DFT results

Compound; System; Functional; Remark; Result
w-AlN; Be atom occupying an Al lattice site; r²SCAN; -; QTAIM charge of the Be atom with the defect in the -1 charge state 1.73 e
Si4O5N2 on Si(001); "O atom (bonded to 2 Si at 1.62 to 1.67 Å with an angle of 129°; 1.9 Å from the defect's centre; 5.2 Å into the amorphous Si4O5N2 from the interface) at a Si dangling bond (backed by two N and one O) with added F (charge 0; 4.1 Å into the amorphous Si4O5N2 from the interface) in a stack"; HSE06 ΔSCF; "atoms' shifts narrowly missed their lab check; one small model of the interface"; O 1s binding energy shift with respect to the same atom without the defect 0.32 eV
vacuum-separated HfO2 (100) slab containing 6 cation layers and constructed from the monoclinic structure (space group P21/c); surface substitution 3 O → 2 N, coverage 1 per 27 Å² on each side; r²SCAN+rVV10; "not checked against measurements; the k-mesh can miss a band edge"; "E_vac − E_VBM at the surface with the higher E_vac 5.58 eV; ionization potential (IP) at the face with the lower vacuum level 5.47 eV; higher-vacuum-level-side electron affinity 2.89 eV; χ (surface with lower E_vac) 2.78 eV; computed bandgap energy (counting any surface states) 2.7 eV"
gas-phase dissociative ionization e⁻ + 4-MeOC6H4NH2 → C6H6N⁺ (SMILES Nc1cc[c]cc1) + OCH3 + 2 e⁻; parent molecule: 4-methoxyaniline; B2GP-PLYP-D3(BJ)//ωB97X-D3(BJ); this method's mean absolute error is over its lab check's limit; Eth (thermochemical, 0 K) 11.95 eV
2×1-reconstructed Si(100) with both atoms of each dimer terminated by one H apiece; reaction Si-H* + GeCl4 → Si-Cl* + GeHCl3, A = 1.18 nm², P = 10 Pa; transition-state theory on optB88-vdW//r²SCAN+rVV10; r2SCAN+rVV10 missed its lab check on sticking probabilities; "log10 of net reaction events per site per second at 150 °C, disregarding competing reactions -9.3; log10 of net reaction events per site per second at 250 °C, disregarding competing reactions -7.4; log10 of net reaction events per site per second at 350 °C, disregarding competing reactions -6.1; log10 of net reaction events per site per second at 450 °C, disregarding competing reactions -5.1"
amorphous InGaZnO_x (In/Ga/Zn molar ratio 2/1/1); "Zn atom (bonded to 4 O; 3.60 Å from the defect) at an O vacancy (charge +2; the missing O was bonded to 1 In and 2 Ga; nearest metals In at 2.0 Å, Ga at 2.6 Å, Ga at 2.7 Å, Zn at 3.1 Å and Zn at 3.3 Å)"; r²SCAN; "such values missed their lab check; a learned potential made the glass; the sign means little, as η is near 1"; "zinc-67 quadrupolar coupling C_Q 21.4 MHz; asymmetry parameter of the nuclear quadrupole interaction 0.94"
amorphous In-Zn oxide (In:Zn = 1:1); "In atom (with a share of the trapped electrons; neighbours O at 2.18, 2.23, 2.25 and 2.60 Å; nearest metal In at 3.07 Å; 1.58 Å from the defect) at an O vacancy holding one H (charge -1; as H on metal; the missing O was bonded to 2 In and 1 Zn; nearest metals In at 1.6 Å, In at 1.8 Å, Zn at 2.3 Å, In at 3.2 Å and In at 3.3 Å)"; LAK ΔSCF on r²SCAN geometries; "not checked against measurements; a learned potential made the glass; the structure isn't a minimum in HSE06; it may ionize in a larger cell; metals trap two of the electrons, and in HSE06 such forms are almost never as stable as charge +1; without the cell's charged background, about 0.2 eV higher per unit of positive charge"; In 3d core-level shift (CLS) from the mean In binding energy in the pristine film -0.25 eV
self-trapped hole center in the peroxide configuration (q = +2) in amorphous In-Ga-Zn oxide (1:4:1 cation ratio); mean across valence-band-edge sites, εF at the CBM, defect-free film as reference; HISS; "a learned potential made the glass; not checked against measurements, and a related check on crystals missed"; defect formation energy, q = +2 5.02 eV